Computed values

crystal; system; theory; remark; result
hydrogen loss from adsorbed CH3N(CH2)CHC(CH2)O (CH3N(CH2)CHC(CH2)O* → CH3N(CH)CHC(CH2)O* + H*) on the Ni/Si-terminated NiSi(010) slab with bulk axes b < a < c; -; r2SCAN+rVV10//rev-vdW-DF2; the same calculation in rev-vdW-DF2 missed its lab check; intrinsic activation energy of the surface step, from the adsorbed reactant 1.37 eV
the reaction CH3OH* → CH2OH* + H* on Mo(321) precovered with 6.3 Br per nm²; 1.11 nm² cell; rev-vdW-DF2; "this method missed its lab check on clean surfaces' barriers; the layer rearranges into a higher form than its reference, and a lower one may exist"; "intrinsic activation energy of the surface step, from the adsorbed reactant 1.06 eV; Ea,rev (from separately adsorbed products) 0.97 eV; transition-state energy relative to that on the clean surface, both referenced to the gas phase 0.66 eV"
dissociation step EtC5H5(ad) → EtC5H4(ad) + H(ad) on the Rh(100) facet; EtCpH: 1-ethylcyclopentadiene; rev-vdW-DF2; this method missed its lab check; "intrinsic activation energy of the surface step, from the adsorbed reactant 0.13 eV; transition-state energy referenced to the vapor-phase reactant -2.54 eV"
reaction Ru(cymene)(tmm)* → Ru(cymene)* + tmm* on Ru(0001) precovered with 1.9 tmm per nm²; 1.59 nm² cell, cymene: p-cymene, tmm: trimethylenemethane; r2SCAN+rVV10//rev-vdW-DF2; "the same calculation in rev-vdW-DF2 missed its lab check on clean surfaces' barriers; only an estimate, as no saddle converged"; "intrinsic activation energy of the surface step, from the adsorbed reactant 1.55 eV; transition-state energy referenced to the vapor-phase reactant 0.36 eV"
*Co(CO)3(NO) decomposition to *Co(CO)3 + *NO over the Si-terminated (111) facet of CoSi2 already covered by 8.1 Cl adatoms per nm²; supercell area of 1.12 nm²; RPBE//rev-vdW-DF2; "the surface itself rearranges; only an estimate, as no saddle converged; the reactant is unbound in this method, so this means little"; intrinsic activation energy of the surface step, from the adsorbed reactant 2.85 eV
the reaction Hf(N(CH3)2)3(NH3)(Cp)* → Hf(N(CH3)2)2(NH3)(Cp)* + N(CH3)2* on Hf/N-terminated HfN(100); -; r2SCAN+rVV10//rev-vdW-DF2; the same calculation in rev-vdW-DF2 missed its lab check; intrinsic activation energy of the surface step, from the adsorbed reactant 0.64 eV
the reaction Ir(C2H4)2(Cp)* → Ir(cyclo[CCHCHCHCH])(C2H4)2* + H* on Ir(211); -; RPBE//rev-vdW-DF2; "an adsorbate's ring lies on the surface, and has nearly left its metal; the barrier may be far too high, as the path may not begin at the reactant's lowest pose; it probably has a faster way to split"; intrinsic activation energy of the surface step, from the adsorbed reactant 1.41 eV
CH3N(CH3)CH2C(CH3)O(ads) → CH3N(CH3)CHC(CH3)O(ads) + H(ads) on Al/Cu-terminated η2-CuAl(001) in the b < c < a axis setting; -; rev-vdW-DF2; "this method missed its lab check; a much lower path may exist"; "intrinsic activation energy of the surface step, from the adsorbed reactant 1.28 eV; transition-state energy referenced to the vapor-phase reactant -1.53 eV"
reaction NiH(tmeda)Cl* → Ni(tmeda)Cl* + H* on Al-terminated NiAl(100); tmeda: tetramethylethylenediamine; r2SCAN+rVV10//rev-vdW-DF2; the same calculation in rev-vdW-DF2 missed its lab check; intrinsic activation energy of the surface step, from the adsorbed reactant 0.61 eV
SiHCl3(a) → SiCl3(a) + H(a) on Si-terminated t-MoSi2(112) predosed to a coverage of 14.5 F atoms/nm²; supercell area of 1.24 nm²; rev-vdW-DF2; "this method missed its lab check on clean surfaces' barriers; the surface itself rearranges; the layer has a lower arrangement that the search missed; the layer rearranges into a higher form than its reference, and a lower one may exist; may include a further rebuilding of the surface"; intrinsic activation energy of the surface step, from the adsorbed reactant 1.65 eV
RuO(OH)* fragmentation step giving RuO* + OH* on a RuAl(110) slab with an Al/Ru mixed termination; -; rev-vdW-DF2; this method missed its lab check; intrinsic activation energy of the surface step, from the adsorbed reactant 0.60 eV
dissociation of adsorbed SiH3N(CH3)2 into adsorbed N(CH3)2 and SiH3 on the Co/Si-terminated CoSi(100) surface bearing 3.4 CH2CHCH2 per nm²; supercell area of 1.17 nm²; rev-vdW-DF2; "this method missed its lab check on clean surfaces' barriers; an adsorbed state may be short-lived; it may split as it lands; the layer rearranges into a higher form than its reference, and a lower one may exist; only an estimate, as no saddle converged"; intrinsic activation energy of the surface step, from the adsorbed reactant 1.47 eV
surface reaction CH3CH2I_ads → CH3CHI_ads + H_ads on single-crystal Pt(111); -; RPBE//rev-vdW-DF2; -; "intrinsic activation energy of the surface step, from the adsorbed reactant 1.17 eV; transition-state energy referenced to the vapor-phase reactant 1.01 eV"
cleavage of CH3N(CH2)CH3* into CH3N(CH)CH3* + H* on a D0₂₃ ZrAl3(110) slab terminated by Al; -; r2SCAN+rVV10//rev-vdW-DF2; the same calculation in rev-vdW-DF2 missed its lab check; intrinsic activation energy of the surface step, from the adsorbed reactant 1.47 eV
reaction Ni(CH2CHCH2)(Cp)* → Ni(CH2CHCH2)* + (Cp)* on Al-terminated Ni2Al3(10-11); -; r2SCAN+rVV10//rev-vdW-DF2; "the same calculation in rev-vdW-DF2 missed its lab check; DFT didn't follow the whole path"; "intrinsic activation energy of the surface step, from the adsorbed reactant 0.67 eV; transition-state energy referenced to the vapor-phase reactant -0.59 eV"